CaEuPdPtGe6 (Amm2) by PET-OMat-S (machine-learned potential) → cell volume per atom 20.5 Å3/atom